compound; system; method; remark; result
SiO2 on Si(001) (model 2); "O atom (bonded to 2 Si at 1.62 to 1.64 Å with an angle of 142°; 3.5 Å from the defect's centre; 1.4 Å into the amorphous SiO2 from the interface) at a Si dangling bond (backed by three Si, a model of the Pb1 centre) (charge +1; 1.4 Å into the Si from the interface) in a stack"; PBEsol ΔSCF on HSE06 geometries; "atoms' shifts narrowly missed their lab check; one small model of the interface"; "O 1s core-level shift relative to the same atom in the defect-free structure 0.34 eV; contribution of initial-state effects to the oxygen 1s XPS shift compared with the same atom without the defect 0.44 eV; O 1s chemical shift due to final-state effects, relative to the same atom in the defect-free system -0.10 eV"
D019 Al3Y; r²SCAN geometry; r2SCAN + Boltzmann transport with a constant mean free path; not checked against measurements; "relative resistivity change in a transverse magnetic field (orbital effect, averaged over three axes, B times mean free path of 100 T nm) 2.5 %; relative resistivity change in a transverse magnetic field (orbital effect, averaged over three axes, B times mean free path of 1000 T nm) 58 %; longitudinal orbital magnetoresistance Δρ/ρ at Bℓ = 100 T nm, averaged over three axes 1.3 %; longitudinal orbital magnetoresistance Δρ/ρ at Bℓ = 1000 T nm, averaged over three axes 31 %"